Simulation summary

Compound	Method	Remark	Valence offset (film less substrate) [eV]	Conduction offset (film less substrate) [eV]
orthorhombic Si2N2O (110)/cubic HfO2 (110) interface, lattice match 2	r2SCAN+rVV10 with HSE06 band edges	-	0.862	2.08
I41/a SrWO4(101) on Fd-3m Ge(111), fit 3	r2SCAN+rVV10 with HSE06 band edges	-	-3.31	1.97
cubic SnF3 (111)/hexagonal MoS2 (0001) interface	r2SCAN+rVV10 with HSE06 band edges	-	-1.16	1.37
Pnma Ca3AsN(110) on P-3m1 La2O3(0001)	r2SCAN+rVV10 with HSE06 band edges	-	3.20	-0.441
Fm-3m HfO2(110) on R-3m BaTiF6(01-12)	r2SCAN+rVV10 with HSE06 band edges	-	3.60	2.40
perovskite KMgH3 (110)/cubic BaSnO3 (100) interface, lattice match 3	r2SCAN+rVV10 with HSE06 band edges	-	1.39	2.42
P21/m ZrS3(001) on P-3m1 CaCd2P2(0001)	r2SCAN+rVV10 with HSE06 band edges	-	-1.85	-1.50
Pna21 ZnSiN2(100) on I41/amd GdVO4(110)	r2SCAN+rVV10 with HSE06 band edges	4f levels left out	0.874	1.29
P63/mmc WS2(0001) on Fd-3m Si(110), fit 3	r2SCAN+rVV10 with HSE06 band edges	-	0.100	0.488
spinel MgIn2S4 (100)/cubic GaP (100) interface	r2SCAN+rVV10 with HSE06 band edges	-	-1.18	-0.662
F-43m SiC(110) on P21/c La2Si2O7(011), fit 2	r2SCAN+rVV10 with HSE06 band edges	-	1.87	-2.85
cubic AlP (110)/β-YSF (10-10) interface	r2SCAN+rVV10 with HSE06 band edges	-	0.640	-0.628